At the DFT-r2SCAN level, hexagonal Zr (zirconium) (P6_3/mmc, hexagonal) (pure shear stress on the (0001) plane in the [1-100] direction) shows a min. Zr-Zr distance at max. stress (neighbors defined at zero strain) of 3.01 Å and a max. Zr-Zr interatomic distance at max. stress (zero-strain neighbor list) of 3.56 Å.